First-principles data

Calculations on hcp-Ru(0001) with post-deposition-annealed Ti, 7.9 atoms/nm² placed at random (mean of 2 samples, 101 Å² surface cell) with r²SCAN (remark: not checked against measurements; the added atoms have clustered; the samples are probably one ordered structure) yield a share of surface-reflected electrons that conserve k∥ of 0.29 and a fraction of electrons undergoing interband reflection of 0.50.

Calculations on fcc Ir(111) with a single F adatom per supercell (102 Å² surface cell) with r²SCAN (remark: not checked against measurements) yield a share of surface-reflected electrons that conserve k∥ of 0.83 and a fraction of electrons undergoing interband reflection of 0.42.

Calculations on fcc Rh(111) with a single Ti adatom per supercell (100 Å² surface cell) with r²SCAN (remark: not checked against measurements) yield a share of surface-reflected electrons that conserve k∥ of 0.66 and a fraction of electrons undergoing interband reflection of 0.39.

Calculations on a (110)-oriented bcc Mo surface annealed after dosing with 8.0 C atoms per nm² at random positions (mean of 2 samples, 112 Å² surface cell) with r²SCAN (remark: not checked against measurements) yield a share of surface-reflected electrons that conserve k∥ of 0.29 and a fraction of electrons undergoing interband reflection of 0.43.

With r²SCAN, we obtain for face-centered cubic Cu(110) with a 0.5 ML homoepitaxial adlayer of randomly occupied lattice sites (mean of 2 samples, 108 Å² surface cell) (remark: not checked against measurements) a share of surface-reflected electrons that conserve k∥ of 0.58 and a fraction of electrons undergoing interband reflection of 0.00.

Calculations on bcc W(100) with one surface W vacancy per cell (161 Å² surface cell) with r²SCAN (remark: not checked against measurements; the bare face reconstructs in this cell) yield a share of surface-reflected electrons that conserve k∥ of 0.63 and a fraction of electrons undergoing interband reflection of 0.35.